Simulation summary

changchengite (BiIrS) by DFT-r2SCAN => largest Pockels coefficient 1.43 pm/V, largest n3r 122 pm/V, largest n3r over the permittivity along the field 4.74 pm/V, refractive index 4.404
monoclinic Ca2Si5N8 in Cc, #9 by DFT-r2SCAN => largest Pockels coefficient 0.62 pm/V, largest n3r 5.15 pm/V, largest n3r over the permittivity along the field 0.40 pm/V
cubic Ag3Ge5P6 in I-43m, #217 by DFT-r2SCAN => largest Pockels coefficient 0.59 pm/V, largest n3r 37.0 pm/V, largest n3r over the permittivity along the field 2.05 pm/V, refractive index 3.966
SbB3O6 in C2 by DFT-r2SCAN => largest Pockels coefficient 6.38 pm/V, largest n3r 38.4 pm/V, largest n3r over the permittivity along the field 3.77 pm/V
orthorhombic CaGaO(BO3) in Ccc2, #37 by DFT-r2SCAN => largest Pockels coefficient 1.17 pm/V, largest n3r 5.53 pm/V, largest n3r over the permittivity along the field 0.69 pm/V
orthorhombic Mg2(PO4)Cl in Pna21, #33 by DFT-r2SCAN => largest Pockels coefficient 0.66 pm/V, largest n3r 2.85 pm/V, largest n3r over the permittivity along the field 0.40 pm/V
Hf2TiNi4Sb4 in I-42m by DFT-r2SCAN => largest Pockels coefficient 0.98 pm/V, largest n3r 77.6 pm/V, largest n3r over the permittivity along the field 3.44 pm/V
tetragonal Cd4BeSe5 in I-4, #82 by r²SCAN and r²SCAN+rVV10 => largest Pockels coefficient 3.49 pm/V, largest n3r 56.1 pm/V, largest n3r over the permittivity along the field 5.75 pm/V
bazirite (barium zirconium silicate) by DFT-r2SCAN => largest Pockels coefficient 1.46 pm/V, largest n3r 6.99 pm/V, largest n3r over the permittivity along the field 0.79 pm/V
rhombohedral yttrium formate (Y(HCO2)3) in R3m, #160 by DFT-r2SCAN => largest Pockels coefficient 3.10 pm/V, largest n3r 15.8 pm/V, largest n3r over the permittivity along the field 2.06 pm/V
Al5C3N in P63mc by DFT-r2SCAN => largest Pockels coefficient 0.93 pm/V, largest n3r 16.9 pm/V, largest n3r over the permittivity along the field 1.18 pm/V
LaSnSbO6 in P312 by DFT-r2SCAN => largest Pockels coefficient 0.56 pm/V, largest n3r 4.09 pm/V, largest n3r over the permittivity along the field 0.29 pm/V
orthorhombic Ba3CrO6 in Cmc21, #36 by DFT-r2SCAN => largest Pockels coefficient 10.7 pm/V, largest n3r 103 pm/V, largest n3r over the permittivity along the field 7.06 pm/V
rhombohedral BiScSe3 in R3m, #160 by r²SCAN and r²SCAN+rVV10 => largest Pockels coefficient 17.0 pm/V, largest n3r 396 pm/V, largest n3r over the permittivity along the field 35.7 pm/V
BiInS3 in Ama2 by r²SCAN and r²SCAN+rVV10 => largest Pockels coefficient 8.49 pm/V, largest n3r 208 pm/V, largest n3r over the permittivity along the field 8.91 pm/V
Na4Al3Si3O12I in P-43n by DFT-r2SCAN => largest Pockels coefficient 0.25 pm/V, largest n3r 0.89 pm/V, largest n3r over the permittivity along the field 0.17 pm/V, refractive index 1.533
triclinic BiAs2S4 in P1, #1 by r²SCAN and r²SCAN+rVV10 => largest Pockels coefficient 17.9 pm/V, largest n3r 563 pm/V, largest n3r over the permittivity along the field 21.1 pm/V
hexagonal Na6WP4 in P63mc, #186 by DFT-r2SCAN => largest Pockels coefficient 6.87 pm/V, largest n3r 103 pm/V, largest n3r over the permittivity along the field 9.69 pm/V
Mg2SiO4 in Cmc21 by DFT-r2SCAN => largest Pockels coefficient 1.81 pm/V, largest n3r 9.69 pm/V, largest n3r over the permittivity along the field 0.53 pm/V
orthorhombic MgZn2S3 in Cmc21, #36 by DFT-r2SCAN => largest Pockels coefficient 1.05 pm/V, largest n3r 11.1 pm/V, largest n3r over the permittivity along the field 1.39 pm/V
orthorhombic Sr3SnSe4 in Pmm2, #25 by r²SCAN and r²SCAN+rVV10 => largest Pockels coefficient 83.1 pm/V, largest n3r 1952 pm/V, largest n3r over the permittivity along the field 62.5 pm/V
tetragonal Sr4GeTe5 in I4, #79 by r²SCAN and r²SCAN+rVV10 => largest Pockels coefficient 12.1 pm/V, largest n3r 204 pm/V, largest n3r over the permittivity along the field 9.39 pm/V
hexagonal La3WO6(BO3) in P63, #173 by DFT-r2SCAN => largest Pockels coefficient 3.00 pm/V, largest n3r 26.4 pm/V, largest n3r over the permittivity along the field 1.10 pm/V
orthorhombic La2AgInS5 in Cmc21, #36 by DFT-r2SCAN => largest Pockels coefficient 1.64 pm/V, largest n3r 34.4 pm/V, largest n3r over the permittivity along the field 1.63 pm/V